First-principles data

Zr5MoSi4 (P4/m) was studied in GGA-PBEsol, where its formation energy from the elements equals -0.90 eV/atom.

rhombohedral LaB2C (R-3m) was studied in MACE-MPA-0 (machine-learned potential), where its formation energy from the elements equals -0.52 eV/atom.

tetragonal WMnB (P4/mbm) was studied in HSE06 hybrid DFT (remark: doubtful), where its formation energy from the elements equals -0.09 eV/atom.

Within r²SCAN+D3(BJ), triclinic C4H8N2O2S (P-1) is found to have a formation energy from the elements of -0.19 eV/atom.